## Ga4Al2BP7 (R3m), Sn substituting for Ga (site 4 of 4), 1 in 16
r2SCAN+rVV10 results
calculated maximum gap around the Fermi energy: 0.891 eV
calculated energy separation between the highest filled and lowest empty states: 0.000 eV

## CoPd9Cu2 (P4/mmm)
r²SCAN results
remark: not the ground state; doubtful: the run may have ended in a false, metastable or unconverged electronic or spin state
average DOS within approximately ±0.4 eV of the Fermi level: 0.988 states/eV per atom
spin polarization near EF: -28.63 %
largest local spin magnetic moment μ_spin: 2.316 μB

## Nb3Co (Pm-3n), Ir substituting for Co, 1 in 8
r²SCAN results
substitution energy E_sub: -1.85 eV

## BaPdAgZn (R3m)
PBEsol results
elastic-constant Debye temperature TD: 197.8 K

## La₂Mg₂NSb₂ (I4/mmm)
PET-OMAD-S (machine-learned potential) results
elastic stiffness constant C44: 6.06 GPa
isotropic Poisson ratio (VRH): 0.351
longitudinal sound velocity vl (polycrystalline): 3.932 km s⁻¹
polycrystalline transverse sound velocity: 1.884 km s⁻¹
elastic-constant Debye temperature TD: 220.6 K

## AsMnPd₅ (P4/mmm), neutral Pd vacancy defect (v_Pd) (11-fold site), relative to the pure elements, supercell of 28 atoms
PET-OMat-S (machine-learned potential) results
formation enthalpy: 1.28 eV

## half-Heusler PtScSn, (110) facet, 11.2 Å thin film
WC results
remark: doubtful: it includes the strain energy of another functional's geometry
surface formation energy: 1.35 J/m^2

## CuMnPd₁₄ (P4/mmm)
LDA results
average DOS within approximately ±0.4 eV of the Fermi level: 1.434 states/eV per atom
spin polarization near EF: 7.32 %
largest local spin magnetic moment μ_spin: 3.769 μB

## C₅Hf₅NTi (P2/m), neutral interstitial N (Nᵢ), supercell size: 24 atoms
r²SCAN results
displacement d_max of the most displaced host atom: 0.649 Å

## InPt₅, (010) thin film, around 8 Å thick, {110} surface in the parent cubic setting
MS-PBEl results
average DOS within approximately ±0.2 eV of the Fermi level: 1.214 states/eV per atom

## Ge₆Hf₂Ta (C222), neutral Ge vacancy defect (v_Ge) (next to 5 Ge, 4 Hf and 1 Ta), supercell size: 36 atoms
PBEsol results
average DOS within approximately ±0.4 eV of the Fermi level: 0.383 states/eV per atom

## Cd₂HgMgS₄ (I4̄2m), As substitutional on S (As_S), substituted fraction x = 1/16
r²SCAN results
remark: doubtful
calculated maximum gap around the Fermi energy: 1.125 eV

## AgLaPdSn₂ (P4/nmm), (100) facet, 6.8 Å thin film
r2SCAN+SOC results
remark: doubtful: it includes the strain energy of another functional's geometry
surface formation energy: 1.05 J/m^2

## PtSeTe (C2/m), neutral Se vacancy defect (v_Se) (site 1 of 2), relative to the pure elements, supercell of 36 atoms
r2SCAN+D3(BJ) results
formation enthalpy: 1.80 eV

## Hf₂Te₆Ti (R3̄), two-dimensional structure, 2-layer slab
r2SCAN+D3(BJ)-ATM+SOC results
remark: doubtful
electron work function: 4.84 eV

## body-centered tetragonal Ga, (110) facet, 9.9 Å thin film
HSE12s results
remark: doubtful: it includes the strain energy of another functional's geometry
surface formation energy: 0.61 J/m^2
experiment: Ga (Cmce): mean surface energy = 0.77 J/m² (293 K)

## KRhTe₂ (P3̄m1)
PBEsol results
elastic stiffness constant C13: 26.51 GPa
elastic stiffness constant C33: 60.05 GPa
elastic stiffness constant C44: 22.10 GPa
isotropic Poisson ratio (VRH): 0.267
longitudinal sound velocity vl (polycrystalline): 3.653 km s⁻¹
polycrystalline transverse sound velocity: 2.060 km s⁻¹

## Ga₃Ge₂PtSr₃ (P6̄2m), (101̄0) facet, 6.2 Å thin film
HSE12s results
calculated band gap Eg: 0.00 eV

## CoHfNbSi₂ (C2/m)
BEEF-vdW results
formation enthalpy: -0.75 eV atom⁻¹

## Ge₂La₃PdPt (C2/c)
PET-MAD-S 1.6 (machine-learned potential) results
formation enthalpy: -1.04 eV atom⁻¹

## Ni₆PtZn₂ (C2/m), (100) facet, 11.3 Å thin film
r²SCAN results
total magnetic moment per atom: 0.41 Bohr magnetons per atom

## Fe6BGe2 (P-62m), neutral Fe-on-Ge antisite, 27-atom cell
TM results
average DOS within approximately ±0.4 eV of the Fermi level: 0.653 states/eV per atom
spin polarization near EF: -32.44 %
M_tot per cell: 41.17 μB
largest local spin magnetic moment μ_spin: 2.505 μB

## BrCoSe (Pmmn), two-dimensional structure, 2-layer slab
r2SCAN+rVV10 results
electron work function: 6.06 eV

## InSe₃Sn, two-dimensional structure
r2SCAN-L results
calculated maximum gap around the Fermi energy: 1.089 eV
calculated energy separation between the highest filled and lowest empty states: 1.089 eV

## Mo₂Se₇TeTi₂ (Pm)
r2SCAN-L results
average DOS within approximately ±0.4 eV of the Fermi level: 0.609 states/eV per atom

## CGe₆Si₇ (R3), Ga substitutional on Si (Ga_Si) (site 3 of 3), substituted fraction x = 1/14
r²SCAN results
substitution energy E_sub: 0.52 eV

## C₂Ga₂MnV₃ (P3m1), Ti substitutional on Mn (Ti_Mn), substituted fraction x = 1/4
r2SCAN+rVV10 results
average DOS within approximately ±0.4 eV of the Fermi level: 0.528 states/eV per atom
spin polarization near EF: 1.39 %
largest local spin magnetic moment μ_spin: 2.685 μB

## CdMgTe₅Zn₃ (R3m), (112̄0) facet, 4.4 Å thin film
r²SCAN results
surface formation energy: 0.25 J/m^2

## Al₃Cu₂Ir₂Ni (Cmm2), Pt substitutional on Ni (Pt_Ni), substituted fraction x = 1/4
SevenNet-0 (machine-learned potential) results
substitution energy E_sub: -0.59 eV

## CoPd₃ (P4/mmm), (110) facet, 5.7 Å thin film
HSE06 results
remark: doubtful: it includes the strain energy of another functional's geometry
surface formation energy: 1.54 J/m^2

## Ge₄N₃Sc₁₀ (I4/mmm), neutral N vacancy defect (v_N) (site 1 of 2), supercell size: 34 atoms
r²SCAN results
average DOS within approximately ±0.4 eV of the Fermi level: 0.684 states/eV per atom

## Hf₄Ru₅Y (P4/mmm), (110) facet, 4.6 Å thin film
PBEsol results
electron work function: 4.13 eV